AuTi3C (Pm-3m, No. 221), neutral Vac_C, 40-atom cell by DFT-PBEsol -> density of states N(E) averaged over approximately EF ± 0.4 eV 0.791 states/eV per atom
FeOsBaO6 (P312, No. 149) by r²SCAN+rVV10 (remark: doubtful: the run may have ended in a false, metastable or unconverged electronic or spin state) -> density of states N(E) averaged over approximately EF ± 0.4 eV 0.389 states/eV per atom, spin polarisation near the Fermi level -60.66 %, maximum atom-resolved spin moment 1.473 μB